## amorphous 2:1:2 indium-gallium-zinc oxide, Ga atom (bonded to 5 O; 3.75 Å from the defect) at interstitial H (charge -1; as H on metal; nearest metals In at 1.8 Å, In at 2.0 Å, Zn at 2.4 Å, Zn at 2.7 Å and In at 3.2 Å)
LAK on r2SCAN geometries results
remark: such values missed their lab check; a learned potential made the glass; usually not the lowest form at this charge
⁷¹Ga quadrupolar coupling constant C_Q: 16.8 MHz

## hafnium carbide (HfC) (Fm-3m), Fe diffusing by the vacancy mechanism, substituting for C, as a complex with a vacant C site
r2SCAN meta-GGA results
remark: this method missed its lab check
activation energy for diffusion with a frozen-in vacancy concentration: 2.70 eV

## InAl₃As₄ (P-43m), Cr incorporated on the In sublattice, atomically ordered alloy
DD-RSH-CAM results
remark: a charge may not be stable; this method missed its lab check
maximum stable charge state, q_max: 1 e

## O vacancy with added F near the amorphous HfO₂/amorphous Al₂O₃ interface, 0.9 Å into the a-HfO₂ from interface 1
HSE06 hybrid DFT results
remark: one site in one model; the defect moves or rebonds away from this site; a lower structure may be missing; not checked against measurements
fluorine binding energy with respect to interstitial F 5.2 Å into amorphous HfO₂ (positive = bound), Fermi level at the valence-band maximum of amorphous HfO₂: 0.87 eV
F dissociation energy to interstitial F 5.2 Å into a-HfO₂, EF at mid-gap of a-HfO₂: 0.87 eV